Calculated properties

When a gas-phase ligand-exchange intermediate (reactants TiBr4 + TiCl4, products TiBr3Cl + TiBrCl3) (singlet state, old and new bonds both present) is calculated with PBE0-D3(BJ)//ωB97X-D3(BJ) (remark: not checked against measurements), the enthalpy relative to the separated reactants at 298 K is 19.0 kJ mol⁻¹. When the reactant complex of the gas-phase oxidative addition CoCl2 + H2O → CoH(OH)Cl2 (quartet) is calculated with PW6B95-D3(BJ)//ωB97X-D3(BJ) (remark: not checked against measurements), the enthalpy relative to the separated reactants at 298 K is -73.0 kJ mol⁻¹. When the product complex of the gas-phase ligand exchange Ru(acac)2(CO)2 + Al(CH3)2Cl → Ru(acac)Cl(CO)2 + Al(acac)(CH3)2 (singlet; acac: acetylacetonate) is calculated with PW6B95-D3(BJ)//ωB97X-D3(BJ) (remark: not checked against measurements), the enthalpy relative to the separated reactants at 298 K is -116.4 kJ mol⁻¹. We ran PW6B95-D3(BJ)//ωB97X-D3(BJ) on the entrance-channel complex of the gas-phase In(C2H5)2(CH3) + Zn(C2H5)2 → In(C2H5)3 + Zn(C2H5)(CH3) exchange reaction (singlet state) (remark: not checked against measurements) and found that its enthalpy relative to the separated reactants at 298 K is -31.9 kJ mol⁻¹. We ran PBE0-D3(BJ)//ωB97X-D3(BJ) on the prereaction complex for gas-phase formation of NbCl3F2 and HF from NbCl2F3 and HCl by protonolysis (singlet state) (remark: not checked against measurements) and found that its enthalpy relative to the separated reactants at 298 K is -15.4 kJ mol⁻¹. We ran PW6B95-D3(BJ)//ωB97X-D3(BJ) on an intermediate of the gas-phase oxidative addition Ir(Me-amd)(CO) + CH4 → IrH(Me-amd)(CH3)(CO) (singlet, with both the old and the new bonds; Me-amd: N,N'-dimethylacetamidinate) (remark: not checked against measurements) and found that its enthalpy relative to the separated reactants at 298 K is -64.8 kJ mol⁻¹. We ran ωB97M-V//ωB97X-D3(BJ) on a gas-phase ligand-exchange intermediate (reactants GaH(CH3)2 + BH3, products GaH2(CH3) + BH2CH3) (singlet state, old and new bonds both present) (remark: not checked against measurements) and found that its enthalpy relative to the separated reactants at 298 K is -106.6 kJ mol⁻¹. We ran ωB97M-V//ωB97X-D3(BJ) on the reactant complex (RC) of the oxidative addition Ru(CO)4(g) + PH3(g) → RuH(PH2)(CO)4(g) (singlet state) (remark: not checked against measurements) and found that its enthalpy relative to the separated reactants at 298 K is -124.2 kJ mol⁻¹. We ran PW6B95-D3(BJ)//ωB97X-D3(BJ) on the product-side complex on the gas-phase ligand-exchange pathway from MoO2(CH3)Cl + Al(CH3)3 to MoO2(CH3)2 + Al(CH3)2Cl (singlet state) (remark: not checked against measurements) and found that its enthalpy relative to the separated reactants at 298 K is -159.0 kJ mol⁻¹. When the entrance-channel complex of the gas-phase YCl3 + Zn(C2H5)2 → Y(C2H5)Cl2 + Zn(C2H5)Cl exchange reaction (singlet state) is calculated with r²SCAN-D4//ωB97X-D3(BJ) (remark: not checked against measurements), the enthalpy relative to the separated reactants at 298 K is -111.3 kJ mol⁻¹. When the product-side complex in the gas-phase protolytic ligand exchange Mo(CH3O)2F4 + CH3OH → Mo(CH3O)3F3 + HF (singlet state) is calculated with PBE0-D3(BJ)//ωB97X-D3(BJ) (ωB97X-V for some structures) (remark: not checked against measurements), the enthalpy relative to the separated reactants at 298 K is -41.8 kJ mol⁻¹. When the reactant complex of the gas-phase abstraction Ru(chd)(CO)3 + O → Ru(cyclo[CH2CHCHCHCHCH])(CO)3 + OH (triplet; chd: 1,3-cyclohexadiene) is calculated with r²SCAN-D4//ωB97X-D3(BJ) (remark: not checked against measurements), the enthalpy relative to the separated reactants at 298 K is -155.5 kJ mol⁻¹. We ran r²SCAN-D4//ωB97X-D3(BJ) on the reactant complex of the gas-phase ligand exchange InF3 + Si(CH3)3(N(CH3)2) → In(N(CH3)2)F2 + SiF(CH3)3 (singlet state) (remark: not checked against measurements) and found that its enthalpy relative to the separated reactants at 298 K is -163.9 kJ mol⁻¹. We ran PW6B95-D3(BJ)//ωB97X-D3(BJ) on the product complex of the gas-phase abstraction MoO2(acac)2 + OH → MoO2(CH3C(O)CHC(CH2)O)(acac) + H2O (doublet; acac: acetylacetonate) (remark: not checked against measurements) and found that its enthalpy relative to the separated reactants at 298 K is -136.3 kJ mol⁻¹. When the reactant complex of the gas-phase oxidative addition Cu(hfac) + CH3CH2I → Cu(C2H5)(hfac)I (singlet; hfac: hexafluoroacetylacetonate) is calculated with PBE0-D3(BJ)//ωB97X-D3(BJ) (remark: not checked against measurements), the enthalpy relative to the separated reactants at 298 K is -109.4 kJ mol⁻¹. We ran PW6B95-D3(BJ)//ωB97X-D3(BJ) on the product complex of the gas-phase abstraction TiCpCl3 + GeH3 → TiCpCl2 + GeH3Cl (2S+1 = 2) (remark: not checked against measurements) and found that its enthalpy relative to the separated reactants at 298 K is -106.8 kJ mol⁻¹.